Simulation summary

HfAuZn4 in P6/mmm, neutral Zn-on-Hf antisite, 36-atom cell by DFT-PBEsol -> density of states within about 0.4 eV of the Fermi energy 0.325 states/eV per atom
KNa2YBr3Cl3 in P1 by PET-MAD-S 1.6 (machine-learned potential) -> polycrystalline shear modulus in the Voigt-Reuss-Hill approximation 6.42 GPa, modulus of elasticity (Hill average) 17.11 GPa, highest Gamma-point phonon wavenumber of the calculated cell 255.1 cm⁻¹, excess enthalpy over a mechanical mixture of R3 KNa2YCl6 and R3 KNa2YBr6 0.903 meV per atom, Poisson's ratio (Hill) 0.332, polycrystalline longitudinal elastic wave velocity vl 3.021 km s⁻¹
Fr2CoF6 in Fm-3m, Cs substituting for Fr, 25% Cs by DFT-HSE06 (remark: doubtful: the run may have ended in a false, metastable or unconverged electronic or spin state) -> computed widest DOS gap near the Fermi level EF 3.304 eV, computed energy gap between occupied and unoccupied states 3.304 eV, total spin moment per cell 2 μ_B, maximum site-projected spin moment 1.145 μ_B
SrMg6Ga2 in P4/mmm, In_Mg (site 1 of 3), site fraction 1/24 by PET-MAD-S 1.6 (machine-learned potential) -> substitution energy -0.6 eV
MgCd4S3Se2 in P1, neutral Se-on-S antisite (next to 1 Cd and 3 Mg), 30-atom cell by HISS -> computed widest DOS gap near the Fermi level EF 2.215 eV, computed energy gap between occupied and unoccupied states 2.215 eV
Ca3BSbO3 in P63/mmc, Cl_O, site fraction 1/18 by DFT-HSE06 -> computed widest DOS gap near the Fermi level EF 2.725 eV, computed energy gap between occupied and unoccupied states 0.000 eV
Zr4AuGaN2 in P-6m2 by DFT-r2SCAN -> cell parameter a 3.287 Å, lattice constant c 13.95 Å
Cu2CdSnSe3Te in P1, Nb_Sn, site fraction 1/5 by DFT-PBEsol (remark: doubtful) -> total spin moment per cell 0.500 μ_B, maximum site-projected spin moment 0.305 μ_B
Zn6S2Se3Te in Cm, Br_Se (site 2 of 3), site fraction 1/9 by r²SCAN+D3(BJ) -> computed widest DOS gap near the Fermi level EF 1.671 eV, computed energy gap between occupied and unoccupied states 0.000 eV
SrBiO2Cl(0 1 0) in P21/m, thickness t = 8.4 Å by DFT-HSE06 -> ionization energy 6.2 eV
Mn2ZnC(10-10) in P63/mmc, thickness t = 4.9 Å by DFT-HSE06 -> computed band gap 0.0 eV
K3ScTa2O9 in P-3m1 by HSE12s -> density of states within about 0.4 eV of the Fermi energy 0.459 states/eV per atom, polycrystalline shear modulus in the Voigt-Reuss-Hill approximation 92.07 GPa, modulus of elasticity (Hill average) 231.3 GPa, elastic constant C11 274.1 GPa, elastic constant C12 89.57 GPa, elastic constant C13 110.2 GPa
Nb2MoVS8 in P-6m2, P_S (site 2 of 4), site fraction 1/24 by r²SCAN+D3(BJ) -> substitution energy 1.8 eV
RbNa2NiO2 in I4/mmm by r²SCAN+rVV10 (remark: doubtful: the run may have ended in a false, metastable or unconverged electronic or spin state) -> density of states within about 0.2 eV of the Fermi energy 0.811 states/eV per atom, spin polarisation in the vicinity of the Fermi level -100 %
Sr5Ge2Si in I4/mcm by DFT-r2SCAN -> density of states within about 0.4 eV of the Fermi energy 0.422 states/eV per atom
Sr4Ir2CdIn3 in Cm by optB88-vdW -> density of states within about 0.4 eV of the Fermi energy 0.647 states/eV per atom
Mn4Rh3AuSb4 in P-43m by LAK -> computed band gap 0.0 eV
In2AlSb3(0 1 0) in Imm2, thickness t = 6.8 Å by DFT-r2SCAN -> ionization energy 4.9 eV
Ge6SnSe8 in R-3 by SOGGA -> directionally averaged hole effective mass (harmonic mean) 0.827 m0
ordered Ga0.5Al1.5NP(11-20) in P3m1, thickness t = 7.0 Å by DFT-HSE06 -> electron affinity (EA) 3.5 eV
Mn6Co2Al7Ge in I4mm, middle impurity pair by DFT-r2SCAN -> density of states within about 0.4 eV of the Fermi energy 0.446 states/eV per atom, spin polarisation in the vicinity of the Fermi level -25.31 %, total spin moment per cell 31.77 μ_B, maximum site-projected spin moment 2.983 μ_B
MgNiP in P4/nmm, (100) surface, 5.6 Å film by DFT-PBEsol -> surface energy 1.3 J m⁻²
wurtzite-derived beryllium silicon nitride, Mn_Be, site fraction 1/8 by DFT-HSE06 -> cell parameter a 5.017 Å, unit cell dimension b 5.818 Å, lattice constant c 4.719 Å, average nearest-neighbor distance at the 4-coordinate dopant site 2.011 Å, volume change per atom 3.978 %
Y2Pd2Au in P4/mbm, (100) surface, 14.8 Å film by DFT-HSE06 -> density of states within about 0.2 eV of the Fermi energy 0.453 states/eV per atom
MoPt2-type WPt2, Sb_W, site fraction 1/9 by BEEF-vdW -> density of states within about 0.4 eV of the Fermi energy 0.551 states/eV per atom
SrRhAs in P63/mmc by HSE12 -> density of states within about 0.4 eV of the Fermi energy 0.658 states/eV per atom
CsCaAt3 in Cmcm, I_At (4-fold site), I doping level: 5.56% by r²SCAN0 -> computed widest DOS gap near the Fermi level EF 4.740 eV, computed energy gap between occupied and unoccupied states 4.740 eV
ordered In0.5Ga0.5Se0.5Te0.5 in R3m, V_Ga^0 (next to 1 In and 3 Se), vs. pure elements, 32 atoms/cell by MS0 (remark: doubtful: it includes the strain energy of another functional's geometry) -> energy of formation 2.1 eV
monoclinic zinc tungstate, P_Zn, site fraction 1/8 by DFT-PBEsol -> substitution energy 2.4 eV
ordered Rb0.5Li0.5AgBr2 in I222, Zn_Ag, site fraction 1/8 by DFT-PBEsol -> total spin moment per cell 0.996 μ_B, maximum site-projected spin moment 0.199 μ_B
Ti2MnTe6, As_Te (next to 2 Mn and 1 Ti) in a sheet, site fraction 1/18 by DFT-PBEsol -> density of states within about 0.4 eV of the Fermi energy 0.512 states/eV per atom, maximum site-projected spin moment 2.687 μ_B
BaIr2GaSn in P4/nmm by MACE-MPA-0 (machine-learned potential) -> atomic volume 22 Å^3/atom